Relaxed structures from a DFT study of the aqueous cleavage of the Si-N bond of Si(NH2)2-NH in the ring Si(NH2)2NH(SiH2NH)3 (a cluster model of silicon nitride) by HF with H3O⁺; 3 further explicit waters, its parts already together

They can include metastable forms and fragments. Learned potentials proposed many of the starting structures.

The reactants' complex (1 F, 24 H, 6 N, 4 O and 4 Si atoms, charge +1, singlet), relaxed in B3LYP-D4 in a continuum of water:
39
pbc="F F F"
N 0.195 0.83 0.897
Si 0.028 -0.351 -0.452
N -1.136 0.516 -1.531
N 1.529 -0.508 -1.203
Si 2.309 -1.953 -1.785
N 2.7 -2.941 -0.428
Si 2.881 -2.482 1.225
N 1.304 -2.21 1.896
Si -0.195 -2.831 1.321
N -0.71 -1.786 0.018
F 0.429 3.292 0.119
O -3.195 1.634 0.003
O 0.154 2.821 -2.413
O -2.047 4.027 0.409
O -2.21 0.668 2.371
H 0.318 1.857 0.58
H 1.005 0.606 1.488
H -0.679 1.359 -1.978
H -1.987 0.876 -1.023
H 2.051 0.355 -1.375
H 3.49 -1.473 -2.541
H 1.433 -2.732 -2.692
H 2.867 -3.929 -0.628
H 3.604 -3.585 1.905
H 3.657 -1.227 1.379
H 1.268 -1.724 2.795
H -0.081 -4.212 0.799
H -1.182 -2.798 2.425
H -1.573 -2.041 -0.468
H -0.65 0.801 1.522
H -1.47 -0.081 -2.299
H -2.861 2.569 0.109
H -4.116 1.703 -0.29
H 1.013 2.659 -2.829
H 0.356 3.1 -1.476
H -2.235 4.714 -0.248
H -1.082 3.801 0.29
H -2.744 0.938 1.586
H -2.437 -0.262 2.526

The products' complex (1 F, 24 H, 6 N, 4 O and 4 Si atoms, charge +1, singlet), relaxed in B3LYP-D4 in a continuum of water:
39
pbc="F F F"
N 1.89 -1.79 -1.172
Si 0.375 -0.774 -1.854
N -1.121 0.079 -2.76
N 0.954 0.685 -1.154
Si 0.779 2.391 -1.415
N -0.017 3.199 -0.114
Si -1.519 2.805 0.645
N -1.374 2.005 2.172
Si -0.598 0.49 2.465
N 1.142 0.503 2.615
F 0.889 -1.209 -3.356
O 1.99 -1.991 1.75
O -0.722 -1.775 -1.138
O -0.155 -3.43 0.884
O -3.337 -1.086 -0.436
H 1.839 -2.771 -1.469
H 1.508 0.758 3.534
H -1.786 0.525 -2.119
H -0.848 0.787 -3.448
H 1.653 0.517 -0.427
H 2.113 3.025 -1.533
H 0.04 2.546 -2.69
H 0.532 3.936 0.333
H -2.317 4.029 0.891
H -2.202 1.903 -0.316
H -1.529 2.598 2.99
H -1.095 -0.092 3.733
H -0.916 -0.361 1.304
H -0.46 -2.422 -0.426
H 1.644 1.053 1.914
H 0.634 -3.009 1.305
H 1.73 -1.111 2.153
H 2.724 -2.332 2.283
H 1.984 -1.806 -0.139
H -3.267 -0.166 -0.139
H 0.138 -4.315 0.618
H 2.775 -1.429 -1.544
H -1.655 -0.629 -3.274
H -2.415 -1.334 -0.668

An intermediate (1 F, 24 H, 6 N, 4 O and 4 Si atoms, charge +1, singlet), relaxed in B3LYP-D4 in a continuum of water:
39
pbc="F F F"
N 0.566 1.495 -0.244
Si 0.812 -0.315 -0.951
N 1.049 -2.159 -1.582
N -0.353 -0.039 -2.185
Si -1.253 1.341 -2.751
N -2.303 1.882 -1.49
Si -3.248 0.887 -0.431
N -2.336 0.227 0.886
Si -1.514 -1.255 0.989
N 0.27 -0.983 0.687
F 1.3 0.867 2.353
O -1.063 1.759 3.115
O 2.443 -0.137 -1.029
O 2.007 -3.268 0.964
O 3.606 1.054 1.105
H -0.412 1.811 -0.219
H 0.916 1.556 0.73
H 1.623 -2.708 -0.926
H 0.786 -1.869 0.88
H -0.502 -0.83 -2.812
H -1.959 0.849 -3.958
H -0.39 2.49 -3.112
H -2.484 2.887 -1.448
H -4.338 1.729 0.106
H -3.761 -0.278 -1.188
H -2.115 0.87 1.665
H -1.544 -1.849 2.338
H -1.956 -2.187 -0.063
H 3.858 1.988 1.048
H 0.636 -0.33 1.437
H 2.81 1.033 1.7
H -0.147 1.436 2.911
H -1.252 1.441 4.01
H 2.91 0.41 -0.343
H 2.82 -3.035 1.438
H 1.711 -4.103 1.361
H 1.087 2.189 -0.79
H 1.539 -2.17 -2.483
H 0.18 -2.687 -1.718

An intermediate (1 F, 24 H, 6 N, 4 O and 4 Si atoms, charge +1, singlet), relaxed in B3LYP-D4 in a continuum of water:
39
pbc="F F F"
N 0.171 -0.289 2.854
Si 0.139 0.932 1.324
N 1.647 1.909 2.165
N 1.22 -0.139 0.408
Si 2.135 0.343 -0.948
N 1.224 0.498 -2.436
Si -0.199 1.435 -2.791
N -1.639 0.784 -2.084
Si -2.393 0.94 -0.561
N -1.516 0.069 0.759
F -0.852 1.959 2.281
O 0.18 -2.183 -2.677
O 0.085 2.014 -0.029
O 0.08 -3.055 1.965
O -1.217 -2.614 -0.401
H 0.06 -1.285 2.578
H -0.572 -0.076 3.526
H 1.409 2.319 3.073
H 2.475 1.321 2.3
H 1.303 -1.116 0.677
H 3.144 -0.714 -1.234
H 2.879 1.602 -0.674
H 1.824 0.4 -3.261
H -0.373 1.281 -4.261
H -0.076 2.879 -2.503
H -2.102 0.099 -2.685
H -2.622 2.32 -0.1
H -3.694 0.236 -0.662
H -0.156 2.932 0.15
H -2.155 -0.027 1.558
H -0.403 -2.995 1.106
H 0.947 -2.762 -2.803
H -0.703 -2.505 -1.244
H 0.555 -1.269 -2.602
H -1.347 -0.898 0.426
H -0.425 -3.687 2.498
H 1.049 -0.251 3.381
H 1.944 2.685 1.567
H -2.025 -3.091 -0.639

An intermediate (1 F, 24 H, 6 N, 4 O and 4 Si atoms, charge +1, singlet), relaxed in B3LYP-D4 in a continuum of water:
39
pbc="F F F"
N -0.898 2.13 -1.418
Si 0.121 0.92 -0.278
N -0.713 1.729 1.167
N 1.617 1.576 -0.821
Si 3.259 1.062 -0.619
N 3.252 -0.676 -0.528
Si 2.55 -1.802 -1.672
N 1.187 -2.637 -1.025
Si -0.463 -2.158 -0.816
N -0.654 -0.444 -0.981
F -3.162 0.866 1.422
O 0.001 -1.215 2.976
O 0.995 -0.128 0.976
O -2.625 -1.341 2.62
O -3.699 1.585 -1.01
H -0.673 1.983 -2.409
H -0.717 3.124 -1.236
H -0.767 2.75 1.082
H -1.724 1.384 1.287
H 1.533 2.296 -1.539
H 4.001 1.62 -1.775
H 3.896 1.53 0.636
H 3.983 -1.075 0.068
H 2.129 -1.001 -2.841
H 3.574 -2.809 -2.024
H 1.423 -3.515 -0.556
H -0.899 -2.681 0.501
H -1.36 -2.726 -1.855
H 1.815 -0.593 0.665
H -1.319 -0.229 -1.724
H -3.97 0.81 -1.524
H -0.996 -1.267 2.867
H 0.158 -0.684 3.772
H 0.574 -0.597 1.829
H -2.809 -2.069 2.008
H -2.88 -0.507 2.127
H -1.929 1.989 -1.329
H -0.238 1.549 2.058
H -3.571 1.252 -0.079

An intermediate (1 F, 24 H, 6 N, 4 O and 4 Si atoms, charge +1, singlet), relaxed in B3LYP-D4 in a continuum of water:
39
pbc="F F F"
N -0.009 2.011 -0.209
Si 0.58 0.172 -0.601
N 1.251 -1.675 -1.021
N -0.045 0.262 -2.215
Si -1.089 1.362 -3.052
N -2.599 1.491 -2.224
Si -3.559 0.165 -1.651
N -3.225 -0.393 -0.049
Si -1.886 -1.341 0.496
N -0.396 -0.47 0.708
F 0.111 2.021 2.688
O 1.678 0.625 3.864
O 2.109 0.666 -0.197
O 1.585 -1.653 2.508
O 3.855 -1.204 0.882
H -1.014 2.159 -0.357
H 0.169 2.222 0.783
H 1.686 -2.128 -0.212
H 0.868 -1.395 1.882
H 0.222 -0.51 -2.824
H -1.207 0.796 -4.418
H -0.548 2.741 -3.14
H -2.998 2.427 -2.13
H -4.979 0.582 -1.697
H -3.278 -0.976 -2.555
H -3.732 0.097 0.693
H -2.253 -1.93 1.804
H -1.628 -2.382 -0.524
H 4.24 -1.912 0.34
H -0.492 0.206 1.473
H 4.608 -0.806 1.348
H 0.776 1.431 3.207
H 1.403 0.474 4.782
H 2.775 -0.002 0.075
H 2.408 -1.604 1.975
H 1.662 -0.274 3.414
H 0.488 2.724 -0.752
H 1.956 -1.673 -1.765
H 0.506 -2.307 -1.331

An intermediate (1 F, 24 H, 6 N, 4 O and 4 Si atoms, charge +1, singlet), relaxed in B3LYP-D4 in a continuum of water:
39
pbc="F F F"
N 0.319 1.643 1.721
Si 0.339 0.332 0.253
N 1.296 -0.775 1.411
N 0.291 -1.135 -1.034
Si -0.947 -1.017 -2.374
N -1.298 0.586 -2.837
Si -0.246 1.625 -3.741
N 1.373 1.061 -3.533
Si 2.33 1.093 -2.097
N 1.303 1.355 -0.724
F -0.592 -1.867 2.967
O 0.003 0.347 4.344
O -1.297 0.239 0.281
O -0.809 -3.228 0.689
O -2.67 -0.322 2.476
H -0.334 2.405 1.51
H 1.229 2.085 1.894
H 1.832 -1.515 0.944
H 0.626 -1.258 2.077
H 1.21 -1.404 -1.405
H -0.326 -1.757 -3.49
H -2.142 -1.702 -1.856
H -2.08 1.03 -2.354
H -0.473 3.003 -3.243
H -0.509 1.587 -5.201
H 1.847 0.756 -4.385
H 3.043 -0.205 -1.981
H 3.323 2.193 -2.087
H -0.02 -1.96 -0.471
H -0.244 -0.534 3.972
H -1.74 -3.313 0.434
H -0.735 0.594 4.92
H -1.829 0.208 1.123
H -1.953 -0.956 2.744
H 1.426 2.299 -0.354
H -0.826 -2.804 1.584
H 0.028 1.247 2.637
H 1.97 -0.264 1.992
H -2.716 0.326 3.195

An intermediate (1 F, 24 H, 6 N, 4 O and 4 Si atoms, charge +1, singlet), relaxed in B3LYP-D4 in a continuum of water:
39
pbc="F F F"
N 1.448 -2.436 1.318
Si 0.917 -0.816 0.309
N 1.77 0.244 1.716
N 0.706 0.811 -0.732
Si 0.329 0.538 -2.48
N -1.301 0.098 -2.733
Si -2.236 -1.314 -2.338
N -2.769 -1.456 -0.703
Si -1.938 -1.814 0.768
N -0.665 -0.698 1.163
F 2.461 -0.954 -0.416
O -1.797 1.873 0.984
O 0.141 -1.723 -0.948
O 2.633 2.974 -0.036
O 0.576 2.975 1.822
H 2.464 -2.531 1.414
H 1.05 -2.485 2.261
H 1.739 -0.201 2.639
H 1.339 1.177 1.84
H -0.051 1.38 -0.336
H 0.514 1.869 -3.109
H 1.342 -0.39 -3.007
H -1.86 0.849 -3.144
H -1.55 -2.537 -2.802
H -3.484 -1.146 -3.131
H -3.716 -1.103 -0.558
H -2.957 -1.68 1.846
H -1.473 -3.225 0.779
H 1.539 1.42 -0.653
H -1.498 0.922 0.984
H 1.92 3.142 0.62
H -2.247 2.008 0.136
H 0.676 -2.348 -1.452
H 0.464 3.527 2.61
H -0.614 -0.512 2.166
H 2.576 3.709 -0.665
H 1.126 -3.278 0.831
H 2.76 0.408 1.51
H -0.333 2.726 1.527

An intermediate (1 F, 24 H, 6 N, 4 O and 4 Si atoms, charge +1, singlet), relaxed in B3LYP-D4 in a continuum of water:
39
pbc="F F F"
N -1.923 -0.054 0.747
Si -0.625 -0.567 -0.502
N -1.972 -0.412 -1.896
N 0.321 0.701 -1.2
Si 1.984 1.04 -0.765
N 3.071 -0.298 -0.816
Si 3.278 -1.646 0.254
N 2.279 -3.026 -0.053
Si 0.587 -3.309 0.176
N -0.478 -2.26 -0.714
F 0.471 -0.637 0.85
O -1.204 2.254 2.304
O 0.889 0.766 3.216
O -3.251 2.157 -1.57
O -1.04 3.19 -0.304
H -1.663 0.808 1.279
H -2.865 0.114 0.377
H -1.573 -0.569 -2.828
H -2.429 0.525 -1.916
H 0.096 0.96 -2.162
H 2.443 2.03 -1.768
H 2.017 1.629 0.588
H 3.512 -0.429 -1.73
H 4.674 -2.12 0.092
H 3.045 -1.158 1.63
H 2.712 -3.699 -0.689
H 0.316 -4.68 -0.32
H 0.268 -3.229 1.619
H -0.961 -2.698 -1.497
H -1.125 3.012 0.658
H -2.728 -1.099 -1.794
H -1.817 2.497 3.014
H -0.423 1.831 2.741
H 0.867 0.21 2.413
H 1.755 1.201 3.19
H -2.022 -0.792 1.455
H -3.46 2.7 -2.345
H -0.513 2.427 -0.622
H -2.514 2.631 -1.111

An intermediate (1 F, 24 H, 6 N, 4 O and 4 Si atoms, charge +1, singlet), relaxed in B3LYP-D4 in a continuum of water:
39
pbc="F F F"
N -2.114 -0.69 -0.227
Si -0.445 -0.764 -0.774
N -1.132 -0.836 -2.647
N 0.381 0.758 -1.148
Si 1.87 1.24 -0.345
N 3.061 0.019 -0.13
Si 3.239 -1.126 1.154
N 2.625 -2.699 0.792
Si 1.071 -3.251 0.258
N 0.343 -2.29 -0.977
F 0.152 -0.647 0.868
O -1.072 3.356 1.9
O -0.633 0.917 2.962
O -3.474 1.607 -0.841
O -1.284 2.845 -0.58
H -2.229 -0.819 0.778
H -3.028 0.735 -0.586
H -0.383 -0.898 -3.346
H -1.689 -0.01 -2.891
H 0.432 0.976 -2.145
H 2.429 2.298 -1.223
H 1.544 1.798 0.982
H 3.601 -0.201 -0.971
H 4.68 -1.335 1.447
H 2.581 -0.508 2.329
H 3.329 -3.438 0.846
H 1.289 -4.611 -0.299
H 0.132 -3.361 1.403
H 0.405 -2.684 -1.914
H -1.174 3.082 0.423
H -1.737 -1.648 -2.806
H -0.299 3.904 2.107
H -0.9 2.475 2.333
H -1.437 0.525 3.337
H -0.375 0.323 2.227
H -2.75 -1.339 -0.691
H -4.12 1.79 -0.141
H -0.653 2.061 -0.774
H -2.236 2.446 -0.69

An intermediate (1 F, 24 H, 6 N, 4 O and 4 Si atoms, charge +1, singlet), relaxed in B3LYP-D4 in a continuum of water:
39
pbc="F F F"
N 1.199 -0.901 1.916
Si 0.068 0.139 1.111
N -1.407 -1.027 1.81
N -0.753 1.526 1.719
Si -0.224 3.178 1.721
N -0.346 3.885 0.149
Si -1.542 3.501 -1.029
N -1.308 2.007 -1.894
Si -1.776 0.432 -1.459
N -0.433 -0.439 -0.579
F 1.303 1.065 0.415
O 3.174 -2.395 -1.84
O 1.617 -0.264 -2.546
O 1.786 -3.184 0.381
O -0.897 -3.261 -0.155
H 2.134 -0.516 2.044
H 0.917 -1.388 2.766
H -1.334 -2 1.485
H -2.344 -0.709 1.542
H -1.594 1.375 2.274
H -1.139 3.842 2.687
H 1.17 3.365 2.185
H 0.458 4.428 -0.17
H -2.835 3.352 -0.325
H -1.568 4.585 -2.035
H -0.687 2.069 -2.705
H -2.018 -0.421 -2.638
H -2.914 0.457 -0.524
H 0.394 -0.374 -1.221
H 1.624 -2.375 0.945
H -1.404 -1.055 2.835
H 4.073 -2.144 -1.579
H 2.74 -2.709 -1.008
H 1.23 -0.476 -3.408
H 2.215 -1.027 -2.34
H 2.202 -3.835 0.966
H 0.066 -3.441 -0.034
H -0.663 -1.457 -0.556
H -1.181 -3.806 -0.904
